crystal, space group, functional, wavenumber of the lowest-lying optical phonon at the Brillouin zone centre (negative if imaginary) [cm⁻¹]
Pt3Se8, R-3, PBEsol, 26.36